Computed values

When ZrO2 (polar orthorhombic Pca2₁) doped with Mg on 3.12% of the cation sublattice and charge-balanced by vacancies on 1.56% of O sites (coherent with the (001) plane of the polar phase at -2% biaxial strain, in its own most stable orientation, one SQS supercell (Zr31MgO63)) is calculated with DFT (PBEsol) (remark: not checked against measurements), the energy above the polar Pca2_1 film is -23.4 meV per formula unit.
When a Si_Ru substitutional defect at the Σ9 (221)[1-10] symmetric tilt GB in RuAl (CsCl type) (1 solute atom per 0.80 nm²) is calculated with DFT (PBEsol) (remark: not checked against measurements), the segregation energy at the most stable site, relative to a substitutional site in bulk RuAl (negative = favorable segregation) is -1.51 eV.
When a Zn atom (neighbours O at 1.94, 1.99 and 2.12 Å; H at 1.54 Å; nearest metal Zn at 3.05 Å; 1.54 Å from the defect) at an O vacancy holding one H (charge -1; as H on metal; the missing O was bonded to 2 Ga and 2 Zn; nearest metals Zn at 2.0 Å, Ga at 2.0 Å, Zn at 2.0 Å, Ga at 2.4 Å and Zn at 3.3 Å) in glassy InGaZnO4 is calculated with r²SCAN ΔSCF (remark: not checked against measurements; a learned potential made the glass; metals trap two of the electrons, and in HSE06 such forms are almost never as stable as charge +1; without the cell's charged background, about 0.2 eV higher per unit of positive charge), the ΔBE(Zn 2p) relative to the Zn mean in the defect-free film is 0.01 eV.
We ran rev-vdW-DF2 on the reaction Rh(hfac)(CO)2(g) + 1/2 Al(CH3)3(g) → Rh(s) + 1/2 Al(hfac)(CH3)2(g) + 1/2 Hhfac(g) + 1/4 C2H4(g) + 2 CO(g) (Hhfac: hexafluoroacetylacetone (enol), hfac: hexafluoroacetylacetonate) (remark: this method missed its lab check, putting depositions too far uphill) and found that its electronic energy change of the reaction, ΔE is 0.45 eV, its reaction free energy at 200 °C with each gas at 1 bar is -0.80 eV, its reaction free energy at 300 °C with each gas at 1 bar is -1.04 eV and its reaction free energy at 400 °C with each gas at 1 bar is -1.28 eV.